DFT results

Task: estimate the PBE0 result for berthierite (FeSb2S4) (ε_biax = +1.2% in the (001) plane).
Answer: computed smallest direct gap 2.627 eV